Computed values

Calculations on cubic Mn3Ga (Fm-3m) (spin-unpolarized) with LDA (remark: doubtful: it includes the strain energy of another functional's geometry) yield a ΔE vs. FM start of -14.52 meV per Mn atom.
Calculations on the gallium aluminum arsenide Ga2AlAs3 (I-4m2) (+3% strain along [110], no Poisson relaxation) with PBE yield a strain energy per atom of 6.316 meV atom⁻¹ and a tension-positive uniaxial stress of 2.925 GPa.